DFT results

orthorhombic Ca$_{2}$Fe$_{2}$O$_{5}$ in Ima2, No. 46 by r2SCAN+rVV10 → mass density 4.11 g/cm^3, E$_{hull}$ (compound itself excluded from the hull) -29 meV atom⁻¹, atomisation energy per atom 5.64 eV/atom [measured: Ca2Fe2O5 (Pnma): density = 4.026 g/cm³ (X-ray density, X-ray diffraction)]
AgSbS2 in C2/c by r2SCAN+rVV10 → mass density 5.35 g/cm^3, atomisation energy per atom 3.28 eV/atom [measured: AgSbS2 (phase not stated): density = 5.2 g/cm³]
orthorhombic Tl$_{2}$Hg$_{3}$Se$_{4}$ in Pbcn, No. 60 by r2SCAN+rVV10 → mass density 8.66 g/cm^3, E$_{hull}$ (compound itself excluded from the hull) 17 meV atom⁻¹, atomisation energy per atom 2.29 eV/atom
trigonal (C$_{3}$N$_{3}$Cl$_{3}$)(CCl$_{4}$) in P3, No. 143 by r2SCAN+D4 → mass density 1.42 g/cm^3, E$_{hull}$ (compound itself excluded from the hull) 100 meV atom⁻¹
monoclinic Ni$_{3}$Fe$_{2}$O$_{6}$ in C2/m, No. 12 by r2SCAN+U → mass density 5.83 g/cm^3, E$_{hull}$ (compound itself excluded from the hull) 72 meV atom⁻¹
monoclinic SOCl$_{2}$ in P2$_{1}$/c, No. 14 by r2SCAN+D4 → mass density 1.96 g/cm^3, E$_{hull}$ (compound itself excluded from the hull) 17 meV atom⁻¹
cubic LiRu$_{2}$Sn in Fm$\bar{3}$m, No. 225 by r²SCAN → mass density 9.23 g/cm^3, E$_{hull}$ (compound itself excluded from the hull) 254 meV atom⁻¹, atomisation energy per atom 4.29 eV/atom, electronic DOS g(E$_{F}$) 1.02 per eV per atom
orthorhombic Ba$_{2}$ZnAs$_{2}$ in Ibam, No. 72 by GGA-PBE → mass density 5.23 g/cm^3, E$_{hull}$ (compound itself excluded from the hull) -62 meV atom⁻¹, atomisation energy per atom 3.14 eV/atom